DFT results

Calculations on cubic antiperovskite Mg$_3$NAs with r²SCAN yield a calculated smallest direct gap of 2.065 eV. Experiment gives GaP (zincblende, F-43m) at ambient pressure a static permittivity of 11.1 (298 K). With r2SCAN+D4, we obtain for wurtzite GaP (P63mc) (at 2 GPa) a static k value of 10.8. Calculations on ZrHfSe$_2$Te$_2$ (P2/m) with DFT-LDA yield a formation energy per atom of -1.09 eV atom⁻¹. Calculations on KAgZrF$_6$ (P312) with HSE yield a calculated VBM–CBM gap of 5.41 eV. With HSE, we obtain for PbGe$_2$ (P$\bar{3}$m1) (at the lattice parameters of SnGe$_2$) a density of electronic states g(E) within roughly 0.2 eV on either side of the Fermi level of 0.065 states/eV per atom. Calculations on Ba2ZrTiO6 (Fm-3m) (-0.75% uniaxial strain along [111]) with TM yield a cell volume per atom of 13.7 A^3/atom. Calculations on K$_2$CsSbO$_4$ (I$\bar{4}$) with DSH yield a calculated VBM–CBM gap of 6.88 eV. Calculations on In$_4$PAsSb$_2$ (Amm2) with GGA-PBEsol yield a bulk modulus B$_0$ of 50 GPa.